Calculated properties

compound	space group	system	method	remark	result
KHf₂PbS₆	C2/c, no. 15	-	r2SCAN	-	DOS near E_F (about ±0.4 eV) 0.477 states/eV per atom
P	Pa-3, no. 205	at 6 GPa	HSE06+D3(BJ)	doubtful	DOS near E_F (about ±0.4 eV) 0.228 states/eV per atom
TiMo₃Si₂C₆	P3m1, no. 156	-	vdW-DF-cx	doubtful: the average over energy may be far from the value at the Fermi level itself, and can even change the other way	DOS near E_F (about ±0.4 eV) 0.441 states/eV per atom
Ta₃W₂Mo	Cmmm, no. 65	+1% biaxial strain in the (100) plane	TM	-	DOS near E_F (about ±0.4 eV) 0.785 states/eV per atom
TiNiAl₄	P-1, no. 2	-	r2SCAN	-	DOS near E_F (about ±0.4 eV) 0.481 states/eV per atom; energy difference ΔE with respect to the F222 ordered configuration -105.2 meV atom⁻¹
Co₂₁NiPt₂	Immm, no. 71	-	PBEsol	-	DOS near E_F (about ±0.4 eV) 1.137 states/eV per atom; DOS spin polarization near E_F -61.14 %; largest single-site spin moment (m_max) 1.744 μ_B
Pt₂NiCu₉	Cmmm, no. 65	+3% biaxial strain in the (001) plane	WC	-	DOS near E_F (about ±0.4 eV) 0.558 states/eV per atom
Hf3Ti2Se7Te3	P3m1	-	rSCAN	-	DOS near E_F (about ±0.4 eV) 0.307 states/eV per atom
ScTl₃C₃	P6₃/mmc, no. 194	-	SCAN+rVV10	-	DOS near E_F (about ±0.4 eV) 0.206 states/eV per atom
Au₄Sn₂BiSb	Fmmm, no. 69	-	rMS-RPBEl	-	DOS near E_F (about ±0.4 eV) 0.457 states/eV per atom
NbMoRu₂Co₂	Cm, no. 8	-0.5% biaxial strain in the (001) plane	PBEsol	-	DOS near E_F (about ±0.4 eV) 1.052 states/eV per atom; E(ε) − E(0) 1.079 meV atom⁻¹; ⟨σ_∥⟩ (tension positive) -2.453 GPa
In4Ga3N6Sb	R3m	-	HSE06	-	DOS near E_F (about ±0.4 eV) 0.071 states/eV per atom
NbIr	Pmma	-	r2SCAN	-	DOS near E_F (about ±0.4 eV) 0.817 states/eV per atom
HfCoSi	Pnma, no. 62	-	MS-B86bl	-	DOS near E_F (about ±0.4 eV) 0.648 states/eV per atom
Zr₄GaB	P4/mcc, no. 124	-	HSE06	-	DOS near E_F (about ±0.4 eV) 0.780 states/eV per atom
ZrTa₂Fe₃	P4/mmm, no. 123	no spin	LDA	-	DOS near E_F (about ±0.4 eV) 1.001 states/eV per atom